| compound | space group | case | functional | average volume per atom [Å^3/atom] |
|---|---|---|---|---|
| ordered PbSe0.5Te0.5 | R-3m, rhombohedral | -1.5% biaxial strain in the (0001) plane | GFN1-xTB (tight binding) | 27.7 |
| NbSn3S8 | P-3m1, trigonal | - | LDA | 21.2 |